* CsLiBr2 in P4/mmm: GGA-PBEsol (remark: doubtful: the cell and its end members may not have kept one structure) E_mix (ref. LiBr and CsBr, both Fm3̄m) 270.1 meV/atom